Calculated properties

Formula & System & Theory & Remark & Result \\
\hline
wet-etch step in which HCl in water breaks the Al-O bond of the Al$_2$O$_3$ cluster model Al(OH)$_2$(H$_2$O)-OAl(OH)$_2$(H$_2$O) & via initial addition of the incoming ligand to the metal, 1 M etchant as a preformed complex, 3 added explicit waters & ωB97M-V/C-PCM//B3LYP-D4 & this method missed its lab check; the vibrations don't confirm a saddle; includes the metal's uptake of water; the metal may hold too few waters; forms with a further bridge, which can be much lower, were left out & Gibbs free energy change ΔG on going from the separated reactants to the second TS (Al–O scission) at 25 °C -18.8 kJ mol⁻¹ \\
NH$_3$-mediated Si–Ge bond hydrolysis in Si(OH)$_3$–GeH$_3$ (SiGe cluster model) in water & 3 extra explicit H2O, [etchant] = 1 M, associative pathway & ωB97M-V/C-PCM//B3LYP-D4 & this method missed its lab check; in ωB97M-V/SMD it lies below a neighboring minimum, so is no barrier from that side & Gibbs energy ΔG of transition state 2 (transfer of hydrogen) relative to the infinitely separated reactants at 25 °C 51.8 kJ mol⁻¹; free energy at 25 °C of the third activated complex (cleavage of the Si-Ge bond) with the separated reactants taken as zero 41.2 kJ mol⁻¹ \\
hydrolytic Si–Br bond cleavage by aqueous acid (H$_3$O⁺) in the Si(SiH$_3$)$_3$–Br cluster model of halogen-etched Si & 4 extra explicit H2O, [etchant] = 1 M, associative pathway & ωB97M-V/C-PCM//B3LYP-D4 & this method missed its lab check; in ωB97M-V/SMD it lies below a neighboring minimum, so is no barrier from that side; probably too high, as the hydronium must stay beside the bond & G(TS2) − G(separated reactants) for Si–Br bond breaking with H transfer at 25 °C 56.6 kJ mol⁻¹ \\
the aqueous cleavage of the Ge-Si bond of GeH2(SiH3)-SiH3 (a cluster model of SiGe) by water & 4 further explicit waters, in pure water, direct path with no adduct & ωB97M-V/C-PCM//B3LYP-D4 & this method missed its lab check; in ωB97M-V/SMD it lies below a neighboring minimum, so is no barrier from that side & G(TS2) − G(separated reactants) for Ge–O bond breaking with H transfer at 25 °C 181.7 kJ mol⁻¹ \\
Si-C bond of SiF$_3$-CH$_2$Cl cleaved by water in aqueous solution (a cluster model of an as-made or plasma-treated low-k film) & neat H₂O, associative path, 3 added explicit H₂O & r2SCAN-D4/SMD//B3LYP-D4 & this method missed its lab check; in ωB97M-V/SMD it lies below a neighboring minimum, so is no barrier from that side & Gibbs energy ΔG of transition state 2 (transfer of hydrogen) relative to the infinitely separated reactants at 25 °C 3.4 kJ mol⁻¹ \\
Ge–Ge bond cleavage by water in the Ge cluster model Ge(GeH$_3$)(OH)$_2$-GeH$_3$ in the aqueous phase & extra explicit H2O: 6, medium: pure water, mechanism: direct with no adduct & r2SCAN-D4/SMD//B3LYP-D4 & this method missed its lab check; in ωB97M-V/SMD it lies below a neighboring minimum, so is no barrier from that side & Gibbs energy ΔG of transition state 2 (transfer of hydrogen) relative to the infinitely separated reactants at 25 °C 99.4 kJ mol⁻¹ \\
aqueous cleavage of the Si-O bond of Si(OH)3-OC(O)CH3 (a cluster model of deposited SiO2) by HF with H3O⁺ & 3 more waters included explicitly, 1 mol dm⁻³ etchant with its components already associated, proceeds associatively & ωB97M-V/C-PCM//B3LYP-D4 & this method missed its lab check; in ωB97M-V/SMD it lies below a neighboring minimum, so is no barrier from that side & Gibbs free energy change ΔG on going from the separated reactants to the second TS (Si–O scission) at 25 °C 2.0 kJ mol⁻¹ \\
wet-etch step in which H$_3$PO$_4$ in water breaks the Si-O bond of the SiO$_2$ cluster model Si(OH)$_3$-OSi(OH)$_2$F & 3 extra explicit H2O, [etchant] = 1 M, associative pathway & LC-ωPBE-D3(BJ)/SMD//B3LYP-D4 & this method missed its lab check; in ωB97M-V/SMD it lies below a neighboring minimum, so is no barrier from that side & Gibbs energy ΔG of transition state 2 (transfer of hydrogen) relative to the infinitely separated reactants at 25 °C 49.1 kJ mol⁻¹ \\